adsorbed AlFI2 on Al-terminated Al3Ta(110) by rev-vdW-DF2 (remark: this method missed its lab check on binding energies) => harmonic ΔG_ads at 200 °C, 10 Pa -1.26 eV, harmonic ΔG_ads at 300 °C, 10 Pa -0.98 eV, harmonic ΔG_ads at 400 °C, 10 Pa -0.71 eV
SiF2I2 adsorbed on the Si-terminated C54 TiSi2(111) surface by r2SCAN+rVV10//rev-vdW-DF2 (remark: the same calculation in rev-vdW-DF2 missed its lab check on binding energies) => harmonic ΔG_ads at 200 °C, 10 Pa 0.84 eV, harmonic ΔG_ads at 300 °C, 10 Pa 1.10 eV, harmonic ΔG_ads at 400 °C, 10 Pa 1.36 eV
AlH3 adsorbed on the Co(0001) surface by rev-vdW-DF2 (remark: this method missed its lab check on binding energies; some starts fell apart, so it may be short-lived) => harmonic ΔG_ads at 200 °C, 10 Pa -1.26 eV, harmonic ΔG_ads at 300 °C, 10 Pa -1.01 eV, harmonic ΔG_ads at 400 °C, 10 Pa -0.77 eV
CH2CCO adsorbed on the Rh(111) surface by r2SCAN+rVV10//rev-vdW-DF2 (remark: the same calculation in rev-vdW-DF2 missed its lab check on binding energies; the slab's lower magnetic state isn't used) => harmonic ΔG_ads at 200 °C, 10 Pa -2.09 eV, harmonic ΔG_ads at 300 °C, 10 Pa -1.81 eV, harmonic ΔG_ads at 400 °C, 10 Pa -1.53 eV
cyclo[CH(CH2CH3)CH2CH2CH2CH2] adsorbed on Al/Co-terminated CoAl(110) by r2SCAN+rVV10//rev-vdW-DF2 (remark: the same calculation in rev-vdW-DF2 missed its lab check on binding energies; the slab's lower magnetic state isn't used) => harmonic ΔG_ads at 200 °C, 10 Pa 0.40 eV, harmonic ΔG_ads at 300 °C, 10 Pa 0.67 eV, harmonic ΔG_ads at 400 °C, 10 Pa 0.93 eV
(CH3)3CNH2 on N-terminated ε-TaN(10-11) by r2SCAN+rVV10//rev-vdW-DF2 (remark: the same calculation in rev-vdW-DF2 missed its lab check on binding energies) => harmonic ΔG_ads at 200 °C, 10 Pa -0.82 eV, harmonic ΔG_ads at 300 °C, 10 Pa -0.55 eV, harmonic ΔG_ads at 400 °C, 10 Pa -0.29 eV
RuO2 adsorbed on Ru/Si-terminated CsCl-type RuSi(110) by r2SCAN+rVV10//rev-vdW-DF2 (remark: the same calculation in rev-vdW-DF2 missed its lab check on binding energies; the surface itself rearranges) => harmonic ΔG_ads at 200 °C, 10 Pa -3.82 eV, harmonic ΔG_ads at 300 °C, 10 Pa -3.53 eV, harmonic ΔG_ads at 400 °C, 10 Pa -3.25 eV
Si-terminated MoSi2(10-11) slab (hexagonal bulk structure) with CH3NCH2 adsorbed by RPBE//rev-vdW-DF2 (remark: the same calculation in rev-vdW-DF2 missed its lab check on binding energies) => harmonic ΔG_ads at 200 °C, 10 Pa 0.49 eV, harmonic ΔG_ads at 300 °C, 10 Pa 0.77 eV, harmonic ΔG_ads at 400 °C, 10 Pa 1.05 eV
(CH3)3CNH2 adsorbed on Mo(110) by optB88-vdW//rev-vdW-DF2 (remark: the same calculation in rev-vdW-DF2 missed its lab check on binding energies) => harmonic ΔG_ads at 200 °C, 10 Pa -0.12 eV, harmonic ΔG_ads at 300 °C, 10 Pa 0.13 eV, harmonic ΔG_ads at 400 °C, 10 Pa 0.39 eV
CH3CH(CH3)CHC(CH3)CH3 adsorbed on the Ru(0001) surface by optB88-vdW//rev-vdW-DF2 (remark: the same calculation in rev-vdW-DF2 missed its lab check on binding energies) => harmonic ΔG_ads at 200 °C, 10 Pa 0.12 eV, harmonic ΔG_ads at 300 °C, 10 Pa 0.42 eV, harmonic ΔG_ads at 400 °C, 10 Pa 0.72 eV
Rh(CH2CHCH2)(CO)2 adsorbate on Si-terminated RhSi(011) with the MnP structure (lattice axes b < a < c) by optB88-vdW//rev-vdW-DF2 (remark: the same calculation in rev-vdW-DF2 missed its lab check on binding energies) => harmonic ΔG_ads at 200 °C, 10 Pa -1.19 eV, harmonic ΔG_ads at 300 °C, 10 Pa -0.88 eV, harmonic ΔG_ads at 400 °C, 10 Pa -0.56 eV
MoI4 adsorbed on Si-terminated Mo3Si(110) by optB88-vdW//rev-vdW-DF2 (remark: the same calculation in rev-vdW-DF2 missed its lab check on binding energies) => harmonic ΔG_ads at 200 °C, 10 Pa -2.42 eV, harmonic ΔG_ads at 300 °C, 10 Pa -2.12 eV, harmonic ΔG_ads at 400 °C, 10 Pa -1.82 eV
SiF(CH3)3 adsorbed on the W(110) surface by r2SCAN+rVV10//rev-vdW-DF2 (remark: the same calculation in rev-vdW-DF2 missed its lab check on binding energies) => harmonic ΔG_ads at 200 °C, 10 Pa 0.48 eV, harmonic ΔG_ads at 300 °C, 10 Pa 0.72 eV, harmonic ΔG_ads at 400 °C, 10 Pa 0.95 eV
atomic I adsorbed on Mo/N-terminated β-Mo2N(001) by optB88-vdW//rev-vdW-DF2 (remark: the same calculation in rev-vdW-DF2 missed its lab check on binding energies) => harmonic ΔG_ads at 200 °C, 10 Pa -2.80 eV, harmonic ΔG_ads at 300 °C, 10 Pa -2.60 eV, harmonic ΔG_ads at 400 °C, 10 Pa -2.39 eV
HCl adsorbed on Si-terminated IrSi(011) (axes b < a < c) by optB88-vdW//rev-vdW-DF2 (remark: the same calculation in rev-vdW-DF2 missed its lab check on binding energies) => harmonic ΔG_ads at 200 °C, 10 Pa 0.61 eV, harmonic ΔG_ads at 300 °C, 10 Pa 0.81 eV, harmonic ΔG_ads at 400 °C, 10 Pa 1.00 eV
HCN adsorbed on Co/Si-terminated CoSi2(110) by r2SCAN+rVV10//rev-vdW-DF2 (remark: the same calculation in rev-vdW-DF2 missed its lab check on binding energies) => harmonic ΔG_ads at 200 °C, 10 Pa -0.48 eV, harmonic ΔG_ads at 300 °C, 10 Pa -0.22 eV, harmonic ΔG_ads at 400 °C, 10 Pa 0.04 eV
Al(N(CH3)2)I2 adsorbed on Al-terminated Al3Ti(110) by rev-vdW-DF2 (remark: this method missed its lab check on binding energies) => harmonic ΔG_ads at 200 °C, 10 Pa -1.22 eV, harmonic ΔG_ads at 300 °C, 10 Pa -0.92 eV, harmonic ΔG_ads at 400 °C, 10 Pa -0.63 eV
ZnI2 adsorbed on Cu(111) by rev-vdW-DF2 (remark: this method missed its lab check on binding energies; an adsorbate has partly split; close to its periodic image, so may depend on the cell's size; some starts fell apart, so it may be short-lived) => harmonic ΔG_ads at 200 °C, 10 Pa -0.72 eV, harmonic ΔG_ads at 300 °C, 10 Pa -0.48 eV, harmonic ΔG_ads at 400 °C, 10 Pa -0.25 eV
H2O adsorbed on the N/Ti termination of TiN(100) by r2SCAN+rVV10//rev-vdW-DF2 (remark: the same calculation in rev-vdW-DF2 missed its lab check on binding energies) => harmonic ΔG_ads at 200 °C, 10 Pa 0.39 eV, harmonic ΔG_ads at 300 °C, 10 Pa 0.60 eV, harmonic ΔG_ads at 400 °C, 10 Pa 0.81 eV
N2 adsorbate on the Si termination of TiSi(210) (axis convention b < c < a) by r2SCAN+rVV10//rev-vdW-DF2 (remark: the same calculation in rev-vdW-DF2 missed its lab check on binding energies) => harmonic ΔG_ads at 200 °C, 10 Pa 0.39 eV, harmonic ΔG_ads at 300 °C, 10 Pa 0.60 eV, harmonic ΔG_ads at 400 °C, 10 Pa 0.81 eV
NH3 adsorbed on Al-terminated γ-TiAl(110) by optB88-vdW//rev-vdW-DF2 (remark: the same calculation in rev-vdW-DF2 missed its lab check on binding energies) => harmonic ΔG_ads at 200 °C, 10 Pa 0.22 eV, harmonic ΔG_ads at 300 °C, 10 Pa 0.43 eV, harmonic ΔG_ads at 400 °C, 10 Pa 0.64 eV
Al(C2H5)3 adsorbed on Al-terminated RuAl(100) by rev-vdW-DF2 (remark: this method missed its lab check on binding energies) => harmonic ΔG_ads at 200 °C, 10 Pa -0.17 eV, harmonic ΔG_ads at 300 °C, 10 Pa 0.14 eV, harmonic ΔG_ads at 400 °C, 10 Pa 0.44 eV
IrF4 adsorbed on the Ir(211) surface by RPBE//rev-vdW-DF2 (remark: the same calculation in rev-vdW-DF2 missed its lab check on binding energies; some starts fell apart, so it may be short-lived) => harmonic ΔG_ads at 200 °C, 10 Pa -0.92 eV, harmonic ΔG_ads at 300 °C, 10 Pa -0.66 eV, harmonic ΔG_ads at 400 °C, 10 Pa -0.40 eV
SiClF3 adsorbed on Si-terminated tetragonal WSi2(112) by optB88-vdW//rev-vdW-DF2 (remark: the same calculation in rev-vdW-DF2 missed its lab check on binding energies) => harmonic ΔG_ads at 200 °C, 10 Pa 0.80 eV, harmonic ΔG_ads at 300 °C, 10 Pa 1.03 eV, harmonic ΔG_ads at 400 °C, 10 Pa 1.25 eV